Q: What does HSE06 hybrid DFT give for I_Se point defect in suspended monolayer 2H-MoSe2 (remark: a further charge may be stable; a charge is only barely stable)?
A: The thermodynamically stable charge state with the Fermi level at mid-gap is 1 e, the upper limit of the stable charge-state range is 1 e and the lower limit of the stable charge-state range is -1 e.

Q: What does rev-vdW-DF2 give for Ru on Se's site in free-standing monolayer 2H-WSe2?
A: The thermodynamically stable charge state with the Fermi level at mid-gap is 0.00 e.

Task: estimate the rev-vdW-DF2 result for freestanding 2H-MoS2 (monolayer, 2% biaxial tensile strain) with one adsorbed O atom.
Answer: thermodynamically stable charge state with the Fermi level at mid-gap 0.00 e

Q: What does r²SCAN+rVV10 give for N on B's site in free-standing monolayer h-BN?
A: The thermodynamically stable charge state with the Fermi level at mid-gap is 0.00 e.